compound	system	method	remark	result
In-Ga-Zn oxide (amorphous, 1:1:4 metal atomic ratio)	O atom (of those within 4 Å) whose 1s level changes most at an O vacancy (charge +2)	LAK ΔSCF on r²SCAN geometries	not checked against measurements; a learned potential made the glass; some sites include a lasting rearrangement of the glass	1σ width of the O 1s core-level shift (CLS) distribution for 16 sites 0.45 eV
low-density non-crystalline InGaZnO4 (mass density 5.53 g/cm³)	O atom (of those within 4 Å) whose 1s level changes most at interstitial H (charge -1)	LAK ΔSCF on r²SCAN geometries	not checked against measurements; a learned potential made the glass; some sites include a lasting rearrangement of the glass; most sites probably have a lower form	1σ width of the O 1s core-level shift (CLS) distribution for 31 sites 0.33 eV
In-Ga-Zn oxide (amorphous, 2:1:1 metal atomic ratio)	hydroxyl's O at an O vacancy holding two H (charge +2)	r²SCAN ΔSCF	a learned potential made the glass; some sites include a lasting rearrangement of the glass	1σ width of the O 1s core-level shift (CLS) distribution for 7 sites 0.39 eV
amorphous In2O3	O atom (of those within 4 Å) whose 1s level changes most at an O vacancy (charge +2)	HSE06 ΔSCF on r²SCAN geometries	not checked against measurements; a learned potential made the glass; some sites aren't minima in HSE06; some sites include a lasting rearrangement of the glass	1σ width of the O 1s core-level shift (CLS) distribution for 16 sites 0.44 eV